Calculated properties

| Compound | Symmetry | Method | Calculated VBM–CBM gap [eV] |
|---|---|---|---|
| monoclinic La₁₂Y₁₁AlO₄₈ | #8 | r2SCAN | 3.70 |
| La16Pd15AuSb32 | I-42m | r2SCAN+rVV10 | 0.00 |